[DFT-r2SCAN] Ru2Ta2SbAs (space group Pm, monoclinic): electrons per atom (filled shells, Ta 5d) = 3.8, band centre from the valence band top (filled shells, Ta 5d) = -2.28 eV, electrons per atom (filled shells, Ru 4d) = 7.5, band centre from the valence band top (filled shells, Ru 4d) = -2.59 eV, electrons per atom (filled shells, Sb 5s) = 1.4, band centre from the valence band top (filled shells, Sb 5s) = -10.36 eV
[r²SCAN+rVV10] C12H14CoN4O5Se2 (space group P-1, triclinic): electrons per atom (filled shells, Co 3d) = 7.2, band centre from the valence band top (filled shells, Co 3d) = -2.06 eV, electrons per atom (filled shells, C 2p) = 2.5, band centre from the valence band top (filled shells, C 2p) = -5.73 eV, electrons per atom (filled shells, O 2p) = 4.8, band centre from the valence band top (filled shells, O 2p) = -5.08 eV